DFT results

Formula & Space group & Theory & Density of states N(E) averaged over approximately E$_{F}$ ± 0.2 eV [states/eV per atom] \\
\hline
Ti$_{4}$MoGeSi$_{2}$ & Imm2 & r²SCAN & 0.584 \\